HSE06 hybrid DFT gives Ti4CoZn3 (P4/mmm) a theoretical band gap of 0.00 eV.